First-principles data

compound & symmetry & system & method & nearest-neighbour Si–O distance, charge state +4 [Å] & off-centre displacement of the Si atom at charge +4 [Å] & nearest-neighbour Si–O distance, charge state +2 [Å] & off-centre displacement of the Si atom at charge +2 [Å] & nearest-neighbour Si–O distance, charge state 0 [Å] & off-centre displacement of the Si atom at charge 0 [Å] \\
\hline
HfZrO4 & P-1 & Si on Hf's site, an ordered alloy & DFT-HSE06 & 1.67 & 0.58 & 1.64 & 0.64 & 1.64 & 0.54 \\